First-principles data

Calculations on the band of the skeletal bend at Hf bonded to seven O (mixed with the symmetric Hf-O stretch of OH bonded to two Hf; skeletal bend at Hf bonded to two Cl and four O; 2 modes per cell) at the reacting site after the step O-HfCl3* + H2O → O-HfCl2(OH)* + HCl (earlier: HfCl4 binds at O-H and loses Cl as HCl) on hydroxylated monoclinic HfO2(-111), with 2.3 terminal OH and 2.3 bridging OH per nm² (1.3 nm² cell) with r2SCAN+rVV10 (remark: such values missed their lab check in r2SCAN+rVV10; the product may have lower forms; less sure, as it couples to atoms that were held) yield a harmonic wavenumber of the band's lowest mode of 511 cm-1 and a harmonic wavenumber of the band's highest mode of 517 cm-1. With r2SCAN on HSE06 geometries, we obtain for N on O's site next to Zn on Ga's site in InGaZnO4 in P2/m (Ga and Zn ordered in rows, charge +3, spin 1/2, on the O site with 1 Ga and 3 In at a mean 2.15 Å, about C1 symmetry, nucleus: Ga with 5 O at 1.85 to 2.23 Å, 3.52 Å from the atom with the most spin) a quadrupole coupling eQVzz/h of ⁶⁹Ga of 19.6 MHz and a net spin on the atom (in its Voronoi cell) of 0.000 electrons. Calculations on the reaction Ru(PhEt)(chd)* → Ru(cyclo[C(CH2CH2)CHCHCHCHCH])(chd)* + H* on Ru(10-15) (PhEt: ethylbenzene, chd: 1,3-cyclohexadiene) with harmonic transition-state theory on RPBE//rev-vdW-DF2 (remark: a bond is so stretched that an adsorbate may be little more than its pieces) yield a log10 of the forward rate constant in s⁻¹ (200 °C) of 7.0, a log10 of the forward rate constant in s⁻¹ (300 °C) of 7.9, a log10 of the forward rate constant in s⁻¹ (400 °C) of 8.6 and a log10 of the backward rate constant in s⁻¹ (300 °C, per site at unit coverages) of 10.1. Calculations on Al(CH$_3$CH(CH$_2$)CH$_3$)2Br* → Al(CH$_3$CH(CH$_2$)CH$_3$)2* + Br* on the Al-terminated γ-TiAl(110) surface with RPBE//rev-vdW-DF2 (remark: this method puts whole depositions too far uphill) yield a reaction energy (each species adsorbed separately) of -0.01 eV. With r2SCAN, we obtain for an interstitial N2 molecule in amorphous In-Ga-Zn oxide (In:Ga:Zn = 2:2:1) (at a site beside a void where it rests at charge 0 as an N2 molecule, with N bonded to no metal, and N bonded to no metal, Fermi level at the conduction band minimum, against N2 gas) (remark: a learned potential made the glass; not checked against measurements; without dispersion; one site in one model) a formation energy (charge 0) of 1.17 eV. Calculations on H2O adsorbed on a full inhibitor layer of butylphosphonic acid (bound by BuPO3H2 + OH* → PC4H10O3* + H2O; 4.7 per nm²) on amorphous Ta$_2$O$_5$ with 4.7×10¹⁴ OH/cm² (supercell area of 1.27 nm²) with optB88-vdW//r2SCAN+rVV10 (remark: r2SCAN+rVV10 missed its lab check on layers' densities and losses; one patch of a glass that a learned potential made; the reference surface relaxed to a lower form; the slab has a lower form) yield a molecular adsorption energy (negative if bound) of -0.65 eV. Calculations on the gas-phase protolysis Pt(MeCp)(CH3)3 + H2O2 → Pt(MeCp)(CH3)2(OOH) + CH4 with PW6B95-D3(BJ)//ωB97X-D3(BJ) (remark: the same calculation in ωB97M-V missed its lab check on activation energies) yield an activation enthalpy at 298 K (from separated reactants, singlet path) of 162.4 kJ/mol. Calculations on an In atom (bonded to 6 O; to 5 O without the defect; 2.76 Å from the defect) at interstitial H (charge -1; as a hydroxyl; nearest metals In at 2.8 Å, In at 2.8 Å, In at 2.9 Å, In at 3.0 Å and In at 3.1 Å) in amorphous In-Ga-Zn oxide (In:Ga:Zn = 2:1:1) with LAK on r2SCAN geometries (remark: such values missed their lab check, which had only other elements; a learned potential made the glass; it may ionize in a larger cell; metals trap two of the electrons, and in HSE06 such forms are almost never as stable as charge +1; includes a lasting rearrangement of the glass) yield a quadrupole coupling C_Q of ¹¹⁵In of -319 MHz. With PBEsol on HSE06 geometries, we obtain for the point defect P$_\text{Si}$ in α-quartz silica in P3$_2$21 (charge state 0, total spin 1/2, approximate point group C2) (remark: this charge is never the stable one) a net spin on all the O atoms of 0.48 electrons, a net spin on all the P atoms of 0.50 electrons and a net spin on all the Si atoms of 0.02 electrons. Calculations on the gas-phase DEA reaction CH$_2$FCN + e⁻ → CHFCN⁻ + H (parent molecule: fluoroacetonitrile) with r2SCAN-D4//ωB97X-D3(BJ) (remark: not checked against measurements) yield a thermochemical threshold energy at 0 K of 2.20 eV. Calculations on a pair of neutral Ne and Ir atoms in vacuum (lowest electronic state found, relative to the separated-atom limit) with scalar-relativistic MP2 (remark: not checked against measurements; lacks spin-orbit coupling, which matters here) yield an interaction energy (1.8 Å apart) of 2.713 eV, an interaction energy (2 Å apart) of 1.265 eV, an interaction energy (2.4 Å apart) of 0.364 eV, an interaction energy (2.6 Å apart) of 0.213 eV and an interaction energy (2.8 Å apart) of 0.128 eV. Calculations on gaseous RuO(OH)2 (name: dihydroxooxoruthenium) with r2SCAN-D4//ωB97X-D3(BJ) (remark: not checked against measurements; a ground state's spin is unsure) yield a vertical ionization energy of 9.29 eV, an adiabatic ionization energy of 9.01 eV, a vertical electron affinity of 1.67 eV and an adiabatic electron affinity of 1.89 eV. With PBEsol, we obtain for an Ta(110) substrate with a pseudomorphic Fe coating (remark: the same calculation in r2SCAN+rVV10 missed its lab check on wetting) an energy per atom to add monolayer 1 from the unstrained bulk metal (negative if it wets) of 0.20 eV, an energy per atom to add monolayer 2 from the unstrained bulk metal of 0.26 eV, an energy per atom to add monolayer 3 from the unstrained bulk metal of 0.47 eV, a change in surface energy from the first monolayer, against the bulk metal of 0.42 J/m², a binding energy per atom of the first monolayer against free atoms (positive if bound) of 5.46 eV and an energy per atom to bury the first monolayer under the substrate's top layer of 0.00 eV. With PBEsol, we obtain for the surface step with line direction [010] on the (100) plane of Al (aluminum) in Fm-3m (one atomic layer in height, derived from (301) without reconstruction, steps separated by terraces of width 6.0 Å) (remark: rough, as it depends on the slab's thickness; such dipoles came out smaller than the few measured ones) a step dipole moment per period (positive if it lowers the work function) of 0.047 D. Calculations on an H atom (of a hydroxyl; nearest O at 0.974 and 2.20 Å; its O has Ga at 2.01 Å (which has 5 O), Ga at 2.07 Å (5 O)) at interstitial H (charge +1; as a hydroxyl; nearest metals Ga at 2.5 Å, Ga at 2.6 Å, Ga at 2.6 Å, Ga at 3.2 Å and Ga at 3.3 Å) in a-Ga$_2$O$_3$ with HSE06 on r2SCAN geometries (remark: such values missed their lab check, which had only other elements; a learned potential made the glass) yield a quadrupole coupling C_Q of ²H of 0.276 MHz and a field-gradient asymmetry η of 0.03. Calculations on Σ3 (112)[1-10] symmetric tilt grain boundary of CsCl-structured RuAl with substitutional P on Ru sites (with 1.15 solute atoms per square nanometre) with r2SCAN (remark: not checked against measurements) yield a segregation energy from the same sort of site in bulk RuAl (negative if bound) (most stable site) of -1.03 eV. Calculations on a Zn atom (bonded to 4 O; 3.44 Å from the defect) at interstitial H (charge +1; as a hydroxyl; nearest metals In at 2.6 Å, In at 2.6 Å, In at 2.7 Å, In at 3.1 Å and In at 3.3 Å) in amorphous In-Ga-Zn-O (In:Ga:Zn = 3:1:2) with r2SCAN (remark: such values missed their lab check; a learned potential made the glass) yield a quadrupole coupling C_Q of ⁶⁷Zn of 18.1 MHz and a field-gradient asymmetry η of 0.21. With r2SCAN, we obtain for the [001] asymmetric tilt Σ5 (430)/(100) GB of fcc-Au (remark: not checked against measurements) a work of separation to the crystal's plain, relaxed faces of 1.79 J/m² and a work of cleaving the perfect crystal on the boundary's planes of 2.17 J/m². Calculations on the reaction C4H10N* → C4H8 + NH2* at a full inhibitor layer of butylamine (bound by BuNH2 → C4H10N* + ½ H2; 5.9 per nm²) on clean Mo(110) (supercell area of 1.54 nm²) with transition-state theory on rev-vdW-DF2//r2SCAN+rVV10 (remark: r2SCAN+rVV10 missed its lab check on layers' densities and losses; a lower path may exist; the loss may only thin the layer; with estimated vibrations) yield a log10 of the net rate per site in s⁻¹, ignoring competing reactions (150 °C) of -3.8, a log10 of the net rate per site in s⁻¹, ignoring competing reactions (250 °C) of -0.3, a log10 of the net rate per site in s⁻¹, ignoring competing reactions (350 °C) of 2.0 and a log10 of the net rate per site in s⁻¹, ignoring competing reactions (450 °C) of 3.7. With r2SCAN+rVV10 with PBEsol's Born charges and ε∞, we obtain for a rutile cell of 8 TiO$_2$ formula units with 2 Ti replaced with Sc and 1 O atom removed (epitaxial (001) film at +2% biaxial strain, lowest in energy of the configurations tested, Imm2, referred to ideal rutile axes, a ≤ b, mechanically clamped monodomain at 0 K) (remark: this method missed its lab check; undoped rutile TiO2 comes out much too soft) a permittivity between fields of ±1 MV/cm (normal to the film) of 38.0, a polarization induced by 1 MV/cm (normal to the film) of 3.28 μC/cm² and an energy density stored at 1 MV/cm (normal to the film) of 1.64 J/cm³. Calculations on gaseous Rh(CO)4 (name: tetracarbonylrhodium) with binary-encounter-Bethe (BEB) theory on Hartree-Fock orbitals with an ωB97M-V threshold (remark: not checked against measurements; Hartree-Fock's electronic state may differ from DFT's) yield a total electron-impact ionization cross section at 8 eV of 0.0680 Å², a total electron-impact ionization cross section at 10 eV of 0.283 Å², a total electron-impact ionization cross section at 12 eV of 0.685 Å², a total electron-impact ionization cross section at 15 eV of 1.63 Å², a total electron-impact ionization cross section at 20 eV of 3.56 Å² and a total electron-impact ionization cross section at 30 eV of 8.15 Å². With r2SCAN, we obtain for an In atom (bonded to 4 O; to 5 O without the defect; 3.63 Å from the defect) at interstitial H (charge +1; as a hydroxyl; nearest metals Ga at 2.4 Å, In at 2.7 Å, Ga at 3.0 Å, Ga at 3.0 Å and In at 3.1 Å) in a-InGaO (In:Ga = 1:1) (remark: not checked against measurements; a learned potential made the glass; without the cell's charged background, about 0.2 eV higher per unit of positive charge; with the core hole its sign may differ) an initial-state In 1s binding-energy shift (relative to its element's mean in the defect-free film) of 0.45 eV and an initial-state In 1s binding-energy shift (relative to the same atom without the defect) of 0.11 eV. Calculations on the point defect O$_\text{i}$ in beta-silicon nitride in P6$_3$/m (charge -1, spin 1/2, about Cs symmetry, nucleus: N with 3 Si at 1.73 to 1.74 Å, 2.94 Å from the atom with the most spin, mean of 2 alike) with HSE06 (remark: this charge is never the stable one) yield an isotropic ¹⁴N hyperfine coupling a of -1.09 MHz, an axial ¹⁴N hyperfine coupling b (A∥ = a + 2b) of 0.19 MHz, a quadrupole coupling eQVzz/h of ¹⁴N of -2.53 MHz, a field-gradient asymmetry η of 0.05 and a net spin on the atom (in its Voronoi cell) of 0.000 electrons. Calculations on OAc⁻ formation from Rh(OAc)$_2$ by gas-phase DEA with loss of neutral Rh(OAc) with ωB97M-V//ωB97X-D3(BJ) (remark: not checked against measurements) yield a thermochemical threshold energy at 0 K of 0.82 eV.